DFT results

- gallium nitride (GaN), complex of Ca replacing Ga and Fe replacing Ga, charge +1, spin 5/2, about Cs symmetry, nucleus: Ga with 4 N at 1.94 to 1.97 Å, 3.17 Å from the atom with the most spin, mean of 2 alike: DD-PBE0 on HSE06 geometries (remark: the ground state is unsure) ⁶⁹Ga nuclear quadrupole coupling eQV_zz/h 8.17 MHz, atomic spin population (Voronoi partitioning) 0.009 electrons